Calculated properties

Compound; Symmetry; Case; Method; Net magnetic moment [μB/atom]
V2HfMoSe8; Cmmm; -; PBE; 0.3
MgEr; Pm-3m; -; r2SCAN; 1.5
CdCl2-type nickel chloride; -; -; r2SCAN+rVV10; 0.0
Fe1 Ge1 Te4 Tl2; I4̄2m; -; PBE; 0.0
hafnium manganese phosphide (Hf₄Mn₄P₇); I4/mmm; -; PBE; 0.3
ordered CoSi₀.₅Ge₀.₅; P4/mmm; uniaxial strain ∥ [110]: +2%; LDA (VWN); 0.2
L10 NiPd; -; applied [100]–[001] shear of +2.4%; PBE; 0.5
HFeO2; P-1; -; r2SCANh; 0.0